| compound | symmetry | case | theory | result |
|---|---|---|---|---|
| LaZrScSi | Amm2 | 1 + 1 superlattice | PET-MAD-S 1.6 (machine-learned potential) | VRH shear modulus G 25.64 GPa; modulus of elasticity (Hill average) 67.40 GPa; highest phonon frequency at q = 0 for the cell used in the calculation 226.2 1/cm; VRH Poisson's ratio 0.314; longitudinal wave velocity of the polycrystalline aggregate 4.324 km s⁻¹; S-wave velocity of the polycrystalline material 2.250 km s⁻¹ |
| monoclinic K4Sn2Ge2As2SbP | Pm, no. 6 | 2 + 2 superlattice | DFT-r2SCAN | harmonic mean of the directional hole effective masses 0.422 m_e |